Simulation summary

With MACE-MPA-0 (machine-learned potential), we obtain for Sr2Li2CoO2S2 (I4/mmm, no. 139) (remark: doubtful: it relaxed to a cell whose proportions differ from the given one's by over 8%) a K0 of 69 GPa.
With PET-OMat-S (machine-learned potential), we obtain for K3In2I5 (I4/mmm, no. 139) a K0 of 11 GPa.
Calculations on SrCa2SiCl2 (Immm, no. 71) with rVV10 yield a K0 of 30 GPa.
Calculations on Al3P2As (Pmn21) with GFN1-xTB (tight binding) yield a K0 of 69 GPa.
Calculations on HfTaCu (P4/nmm, no. 129) with r2SCAN meta-GGA yield a K0 of 152 GPa.
Calculations on Zn4Se3Te (R3m) with Stillinger-Weber (force field) yield a K0 of 76 GPa.
With PET-MAD-S 1.6+D3(BJ) (machine-learned potential), we obtain for ZnCd2Al3Bi3Te3 (Cm, no. 8) a K0 of 44 GPa.
Calculations on ScZr2AgCu2Al3 (Amm2, no. 38) with DFT (PBEsol) yield a K0 of 120 GPa.
Calculations on La2GeSi (Amm2, no. 38) with DFT (PBEsol) yield a K0 of 70 GPa.
With DFT (PBEsol), we obtain for Rh2MgIn (P4/mmm, no. 123) a K0 of 149 GPa.
With DFT (PBEsol), we obtain for CdHg3Zn2S6 (P3m1, no. 156) a K0 of 64 GPa.
Calculations on VW3CN3 (Amm2, no. 38) with MACE-MPA-0 (machine-learned potential) yield a K0 of 394 GPa.
With MACE-MPA-0 (machine-learned potential), we obtain for TiMnRhPb (F-43m, no. 216) a K0 of 121 GPa.
With DFT (PBEsol), we obtain for CoPtNi (Imm2, no. 44) a K0 of 247 GPa.
With DFT (PBEsol), we obtain for ScZrZn6 (P-6m2, no. 187) a K0 of 103 GPa.
With DFT (PBEsol), we obtain for Y3SbS2 (Immm, no. 71) a K0 of 85 GPa.
Calculations on Hf2TlN (P63/mmc) with DFT (PBEsol) yield a K0 of 154 GPa.
With HSE06 hybrid DFT, we obtain for CsRbK2Cl4 (P2/m, no. 10) a K0 of 15 GPa.
Calculations on Mg2SnGeN4 (Pc, no. 7) with DFT (PBEsol) yield a K0 of 140 GPa.
With MACE-MPA-0 (machine-learned potential), we obtain for Rh2AlB2 (I4/mmm, no. 139) a K0 of 228 GPa.
Calculations on Ca4BiTe2Cl (I4/mmm) with DFT (PBEsol) yield a K0 of 36 GPa.
With DFT (PBEsol), we obtain for LaPdGe2Sn (I4mm, no. 107) a K0 of 92 GPa.
With EAM (force field), we obtain for Co2Cu2Al (I4/mmm, no. 139) a K0 of 94 GPa.
Calculations on BaSrZr2O6 (R3) with MACE-MPA-0 (machine-learned potential) yield a K0 of 104 GPa.
With r2SCAN meta-GGA, we obtain for Y3MgPt4Sb4 (P-43m, no. 215) a K0 of 105 GPa.
With MACE-MPA-0 (machine-learned potential), we obtain for NaLiBe2Sb2 (P-3m1, no. 164) a K0 of 46 GPa.
Calculations on Ba4Hg2BiAsSb2 (Pm, no. 6) with HSE06 hybrid DFT yield a K0 of 29 GPa.
Calculations on Sr2Zn2In2CdGa3 (C2, no. 5) with PET-OMat-S (machine-learned potential) yield a K0 of 40 GPa.
Calculations on SrCdWMoO8 (I-4, no. 82) with PET-OMat-S (machine-learned potential) yield a K0 of 73 GPa.
Calculations on BaPdAlSi2 (I4mm, no. 107) with DFT (PBEsol) yield a K0 of 82 GPa.
With HSE06 hybrid DFT, we obtain for Pb2GeSi9 (P3m1) a K0 of 76 GPa.
With DFT (PBEsol), we obtain for IrPS (Pmn21, no. 31) a K0 of 203 GPa.